DFT results

Within PBEsol+DMFT, FeAuNi in I4mm, #107 is found to have a largest lasting moment of a d shell in the paramagnet of 2.493 μB and a largest instantaneous moment of a d shell of 2.718 μB.